Calculated properties

When trigonal zinc silicon nitride (P3m1) (at 4.5 GPa) is calculated with DFT-LDA, the atomic volume is 10 Å3/atom. When hexagonal MnCaN<sub>2</sub> (P6<sub>3</sub>/mmc) (+0.5% biaxial strain in the (11-20) plane) is calculated with GGA-PBE, the maximum local spin moment is 2.850 μ_B, the energy difference ΔE with respect to the unstrained lattice is 0.534 meV atom⁻¹ and the half-trace of the in-plane stress tensor (compression negative) is 1.830 GPa. When cubic Ti<sub>8</sub>CaSr<sub>7</sub>O<sub>24</sub> (Pm-3m) (+1% biaxial strain in the (111) plane) is calculated with GGA-PBE, the cell length a is 7.905 angstrom, the calculated density is 4.776 g/cc, the ⟨d<sub>NN</sub>⟩ is 2.130 angstrom, the shortest Sr–neighbor distance in the first coordination shell is 2.772 angstrom, the longest Sr–neighbour distance in the first coordination sphere is 2.830 angstrom and the lattice strain Δd/d<sub>0</sub> of the (111) planes is -0.624 %. When orthorhombic Hf<sub>2</sub>MgO<sub>5</sub> (Cmcm) (at 7.5 GPa) is calculated with HSE06@PBE, the calculated electronic band gap is 6.7 eV.